DFT results

r²SCAN with a full core hole run on In2O3 in the amorphous state, O atom (neighbours In at 2.06 Å (which has 4 O), In at 2.21 Å (4 O), In at 2.24 Å (5 O); 2.84 Å from the defect) at an O vacancy (charge 0; the missing O was bonded to 3 In; nearest metals In at 1.7 Å, In at 2.0 Å, In at 2.6 Å, In at 3.8 Å and In at 3.8 Å), broadened by 1 eV, energy scale aligned to the experimental peak of ZnO (remark: such values missed their lab check; a learned potential made the glass; it may ionize in a larger cell) finished: oxygen K-edge absorption peak energy (5th of 6 peaks) = 542.5 eV, oxygen K-edge absorption peak energy (6th of 6 peaks) = 546.8 eV
LAK with a full core hole on r²SCAN geometries run on amorphous mixed oxide of indium, gallium and zinc in the atomic proportions 2:1:1, O atom (neighbours In at 2.07 Å (which has 5 O), In at 2.12 Å (6 O), In at 2.15 Å (6 O)), quenched structure 1, no defects, broadening of 1 eV, energy axis shifted so the ZnO peak matches experiment (remark: such values missed their lab check; a learned potential made the glass) finished: oxygen K-edge absorption peak energy (5th of 5 peaks) = 545.7 eV
r²SCAN with a full core hole run on amorphous InGaZnO4 (cooled at 270 K/ps), O atom (neighbours Zn at 1.98 Å (which has 4 O), Zn at 1.99 Å (5 O), In at 2.04 Å (4 O), Zn at 2.18 Å (4 O); 3.21 Å from the defect) at an O vacancy (charge +2; the missing O was bonded to 2 In and 1 Ga; nearest metals Ga at 1.9 Å, In at 2.4 Å, In at 2.6 Å, Ga at 3.5 Å and Ga at 3.5 Å), 1 eV broadening, energy scale calibrated to ZnO's measured peak (remark: such values missed their lab check; a learned potential made the glass) finished: oxygen K-edge absorption peak energy (5th of 5 peaks) = 544.5 eV
r²SCAN with half a core hole run on amorphous mixed oxide of indium, gallium and zinc in the atomic proportions 4:1:1, O atom (neighbours In at 2.05 Å (which has 5 O), In at 2.07 Å (5 O), In at 2.14 Å (4 O); 2.44 Å from the defect) at an O vacancy (charge 0; the missing O was bonded to 4 In; nearest metals In at 1.6 Å, In at 2.0 Å, In at 2.2 Å, In at 2.6 Å and Ga at 3.7 Å), broadened by 1 eV, energy scale aligned to the experimental peak of ZnO (remark: such values missed their lab check; a learned potential made the glass; it may ionize in a larger cell) finished: oxygen K-edge absorption peak energy (5th of 5 peaks) = 545.3 eV
LAK with a full core hole on r²SCAN geometries run on amorphous mixed oxide of indium, gallium and zinc in the atomic proportions 5:1:3, O atom (neighbours In at 2.11 Å (which has 6 O), In at 2.12 Å (6 O), In at 2.21 Å (6 O)), quenched structure 1, no defects, broadening of 1 eV, energy axis shifted so the ZnO peak matches experiment (remark: such values missed their lab check; a learned potential made the glass) finished: oxygen K-edge absorption peak energy (5th of 5 peaks) = 547.2 eV
r²SCAN with a full core hole run on amorphous In-Ga-Zn oxide (In:Ga:Zn = 1:1:4), O atom (neighbours Ga at 1.83 Å (which has 4 O), Zn at 1.98 Å (4 O), In at 2.14 Å (5 O)), defect-free, quenched sample 3, 1 eV broadening, energy scale calibrated to ZnO's measured peak (remark: such values missed their lab check; a learned potential made the glass) finished: oxygen K-edge absorption peak energy (5th of 5 peaks) = 544.9 eV
r²SCAN with half a core hole run on amorphous mixed oxide of indium, gallium and zinc in the atomic proportions 1:1:2, O atom (neighbours Ga at 1.88 Å (which has 5 O), Zn at 1.92 Å (4 O), In at 2.10 Å (5 O)), quenched structure 1, no defects, broadening of 1 eV, energy axis shifted so the ZnO peak matches experiment (remark: such values missed their lab check; a learned potential made the glass) finished: oxygen K-edge absorption peak energy (5th of 5 peaks) = 543.8 eV
LAK with a full core hole on r²SCAN geometries run on amorphous In-Ga-Zn oxide (In:Ga:Zn = 1:2:1), O atom (neighbours Ga at 1.87 Å (which has 5 O), Ga at 1.88 Å (5 O), Zn at 2.01 Å (5 O)), defect-free, quenched sample 1, 1 eV broadening, energy scale calibrated to ZnO's measured peak (remark: such values missed their lab check; a learned potential made the glass) finished: oxygen K-edge absorption peak energy (5th of 5 peaks) = 545.5 eV